| formula | symmetry | system | functional | remark | result |
|---|---|---|---|---|---|
| RhCo4 | I4/m | - | SOGGA | doubtful: it includes the strain energy of another functional's geometry | E_f 0.1 eV/atom |
| ZrTiCl₄Br₄ | P2 | m/n superlattice, m = 1, n = 1 | PET-MAD-S 1.6+D3(BJ) (machine-learned potential) | - | Voigt–Reuss–Hill shear modulus 7.27 GPa; Hill-averaged Young's modulus 18.51 GPa; highest phonon frequency at q = 0 for the cell used in the calculation 356.4 1/cm; Poisson's ratio (Voigt–Reuss–Hill average) 0.274 |